First-principles data

HfCo6Zn5 [Cmmm], (010) surface, 6.1 Å film / MACE-MPA-0 (machine-learned potential) / surface energy σ 1.64 J m-2
Zr2NbPd [P4/mmm], (110) surface, 9.5 Å film / optB88-vdW (remark: doubtful: it includes the strain energy of another functional's geometry) / surface energy σ 1.99 J m-2
yttrium palladium telluride (Y5PdTe4) [I4/m], (1 0 0) facet, film thickness 9.5 Å / HSE06 (remark: doubtful: it includes the strain energy of another functional's geometry) / surface energy σ 0.82 J m-2
Mg3Hf3Zr [P63/m], (0001) surface, 7.4 Å film / r2SCAN+SOC / surface energy σ 1.40 J m-2
LaCuS2 [P3m1], (11-20) surface, 10.1 Å film / PBEsol / surface energy σ 0.55 J m-2
titanium manganese oxide (TiMn2O6) [P-31m], (10-10) facet, film thickness 12.4 Å / PBEsol (remark: not the ground state) / surface energy σ 1.91 J m-2
IrSn4 [Ccce], (010) surface, 11.5 Å film / r2SCAN+SOC (remark: doubtful: it includes the strain energy of another functional's geometry) / surface energy σ 0.68 J m-2
Ir3InAl2 [P4/mmm], (110) surface, 4.2 Å film / PBEsol / surface energy σ 2.23 J m-2
strontium tin sulfide (SrSnS2) [P21/m], (0 1 0) facet, film thickness 10.4 Å / HSE12s (remark: doubtful: it includes the strain energy of another functional's geometry) / surface energy σ 0.59 J m-2
titanium platinum silicide (Ti2PtSi2) [P4/mbm], (1 0 0) facet, film thickness 6.2 Å / PBEsol / surface energy σ 2.25 J m-2
intermetallic Zr2Al3 (1 1 0) [P4/m], film thickness 14.0 Å / HSE12s (remark: doubtful: it includes the strain energy of another functional's geometry) / surface energy σ 2.28 J m-2
titanium zinc oxide (Ti3Zn2O) [P4132], (0 0 1) facet, film thickness 6.7 Å / HISS (remark: doubtful: it includes the strain energy of another functional's geometry) / surface energy σ 2.04 J m-2